{"compound": "N_O defect in melt-quenched amorphous InGaZnO4 (quench rate: 270 K/ps)", "system": "n-type limit (E_F at the CBM), chemical potentials set by ½N2 and ½O2, original first shell of the O site: Zn at 1.93 Å, In at 2.06 and 2.13 Å", "method": "DD-PBE0", "remark": "a learned potential made the glass; not checked against measurements, and a related check on crystals missed; a single hole may be bound too weakly; one site in one model", "formation energy in charge state 0 [eV]": 4.65}
{"compound": "O2 as a molecular interstitial in an amorphous oxide with cation composition In:Zn = 1:2", "system": "at a site beside a void where it rests at charge -1 as a superoxide ion, with O bonded to Zn at 2.08 Å, Zn at 2.15 Å, Zn at 2.49 Å, and O bonded to In at 2.22 Å, In at 2.47 Å, Fermi level at the conduction band minimum, against O2 gas", "method": "HSE06 (relaxed in HSE06)", "remark": "a learned potential made the glass; not checked against measurements, and a related check on crystals missed; without dispersion; one site in one model", "formation energy in charge state -2 [eV]": 0.32}
{"compound": "Al(Me-amd)(CH3) adsorbed on Rh(111)", "system": "Me-amd: N,N'-dimethylacetamidinate", "method": "r2SCAN+rVV10//rev-vdW-DF2", "remark": "the same calculation in rev-vdW-DF2 missed its lab check; the slab's lower magnetic state isn't used", "formation energy (reference phases: Al(s), CH4(g), NH3(g), H2(g)) [eV]": 1.54}
{"compound": "V_O centre in the near-interface region of the Al2O3/4H-SiC(0001) system", "system": "5.3 Å into the amorphous Al2O3 from interface 2, the C face, (000-1), of 4H-SiC against Al2O3, at a site bonded to 3 Al, Fermi level at the VBM of 4H-SiC, against O2 molecules", "method": "HSE06", "remark": "one site in one model; not checked against measurements", "defect formation energy in charge state +1 [eV]": 4.75}
{"compound": "CCHCHCHC(C)O on Ir(211)", "method": "rev-vdW-DF2", "remark": "this method missed its lab check", "formation energy E_f with respect to gaseous CH4, H2O and H2 [eV]": 5.97}
{"compound": "Al(C2H5)2(ads) on CoAl(110) with Al/Co termination", "method": "r2SCAN+rVV10//rev-vdW-DF2", "remark": "the same calculation in rev-vdW-DF2 missed its lab check; the slab's lower magnetic state isn't used", "formation energy E_f with respect to solid aluminum and gaseous CH4 and H2 [eV]": 1.25}
{"compound": "CCHCHCCCH2CH2CO on Ru(0001)", "method": "rev-vdW-DF2", "remark": "this method missed its lab check", "formation energy E_f with respect to gaseous CH4, H2O and H2 [eV]": 6.88}
{"compound": "cyclo[CCH(O)CCHCHCH] surface species on molybdenum (111)", "method": "r2SCAN+rVV10//rev-vdW-DF2", "remark": "the same calculation in rev-vdW-DF2 missed its lab check", "formation energy E_f with respect to gaseous H2O, CH4 and H2 [eV]": 5.65}
{"compound": "CCHCHCHC on Al-terminated gamma-TiAl(110)", "method": "r2SCAN+rVV10//rev-vdW-DF2", "remark": "the same calculation in rev-vdW-DF2 missed its lab check; the slab's lower magnetic state isn't used", "E_f (vs. CH4(g), H2(g)) [eV]": 5.56}
{"compound": "F_i in a-In-Ga-Zn-O (In:Ga:Zn = 1:1:4)", "system": "site where it relaxes to a fluoride ion in the -1 charge state, F coordinated to Ga (2.05 Å) and In (2.22 Å), Fermi level at the CBM, relative to ½F2", "method": "HISS", "remark": "a learned potential made the glass; not checked against measurements; one site in one model; includes a lasting rearrangement of the glass", "formation energy in charge state -1 [eV]": -3.89}
{"compound": "PH2/β-Mo2N(001) (mixed Mo/N termination)", "method": "rev-vdW-DF2", "remark": "this method missed its lab check; some starts fell apart, so it may be short-lived", "E_f (vs. PH3(g), H2(g)) [eV]": -1.71}
{"compound": "NbF on Si-terminated NbSi2(10-12)", "method": "RPBE//rev-vdW-DF2", "remark": "the same calculation in rev-vdW-DF2 missed its lab check", "formation energy E_f with respect to solid niobium and gaseous HF and H2 [eV]": -1.88}